DFT results

With PET-OMat-S (machine-learned potential), we obtain for CrMo₂SiN₂ (P4mm, #99) a wavenumber of the lowest-lying optical phonon at the Brillouin zone centre (negative if imaginary) of -46.54 cm-1.
With HSE06, we obtain for InAg2Sn4 (C2/m) a wavenumber of the lowest-lying optical phonon at the Brillouin zone centre (negative if imaginary) of 13.26 cm-1.
Calculations on CoInSn (F-43m, #216) with PET-OMat-S (machine-learned potential) yield a wavenumber of the lowest-lying optical phonon at the Brillouin zone centre (negative if imaginary) of 137.1 cm-1.
Calculations on Ca6Si2NF (Fm-3m) with PET-MAD-S 1.6 (machine-learned potential) yield a wavenumber of the lowest-lying optical phonon at the Brillouin zone centre (negative if imaginary) of -70.65 cm-1.
With PET-OMat-S (machine-learned potential), we obtain for Zr2NbFe2 (Immm) a wavenumber of the lowest-lying optical phonon at the Brillouin zone centre (negative if imaginary) of 92.54 cm-1.
Calculations on CrCoF6 (R-3) with SevenNet-0 (machine-learned potential) yield a wavenumber of the lowest-lying optical phonon at the Brillouin zone centre (negative if imaginary) of 50.29 cm-1.
With MACE-MPA-0 (machine-learned potential), we obtain for Ba₂Ag₂Bi₂Se₃S₃ (Pm, #6) a wavenumber of the lowest-lying optical phonon at the Brillouin zone centre (negative if imaginary) of 25.63 cm-1.
With HSE06, we obtain for Ag₄SnSb (P4mm, #99) a wavenumber of the lowest-lying optical phonon at the Brillouin zone centre (negative if imaginary) of 45.31 cm-1.
With PET-OMat-S (machine-learned potential), we obtain for PbZn4SSe4 (I-4m2) a wavenumber of the lowest-lying optical phonon at the Brillouin zone centre (negative if imaginary) of 11.17 cm-1.
Calculations on Sr₂PdGa₃ (P6₃/mmc, #194) with PET-MAD-S 1.6 (machine-learned potential) yield a wavenumber of the lowest-lying optical phonon at the Brillouin zone centre (negative if imaginary) of 67.09 cm-1.
Calculations on WRuCoAl (Pmmm, #47) with PBEsol yield a wavenumber of the lowest-lying optical phonon at the Brillouin zone centre (negative if imaginary) of 109.5 cm-1.
Calculations on W2GePt3 (Cm) with PET-OMAD-S (machine-learned potential) yield a wavenumber of the lowest-lying optical phonon at the Brillouin zone centre (negative if imaginary) of 71.95 cm-1.
Calculations on ZrAgSn (Pnma, #62) with PET-OMAD-S (machine-learned potential) yield a wavenumber of the lowest-lying optical phonon at the Brillouin zone centre (negative if imaginary) of 53.41 cm-1.
Calculations on C₂₉H₂₃OP (Cc, #9) (at 0.5 GPa) with HSE06+D3(BJ) (remark: doubtful: the cell isn't fully relaxed) yield a wavenumber of the lowest-lying optical phonon at the Brillouin zone centre (negative if imaginary) of 34.14 cm-1.
With PBEsol, we obtain for Hf4GaO8 (F-43m) a wavenumber of the lowest-lying optical phonon at the Brillouin zone centre (negative if imaginary) of 48.31 cm-1.
Calculations on C₁₈H₁₀Cl₂N₂O₄ (P2₁/c, #14) (at 4.5 GPa) with rVV10 yield a wavenumber of the lowest-lying optical phonon at the Brillouin zone centre (negative if imaginary) of 52.52 cm-1.